DFT results

rev-vdW-DF2 predicts that the reaction cod* → cyclo[CH2CH2CHCHCH2CHCHCH]* + H* on Rh(100) (cod: 1,5-cyclooctadiene) has a TS C···H distance (bond cleavage) of 1.36 Å, a ν‡ (magnitude of the imaginary frequency, fixed slab) of 386 cm^-1, a net Bader charge on the adsorbate in the activated complex of -0.14 e and a ZPE correction to the forward barrier of -0.10 eV.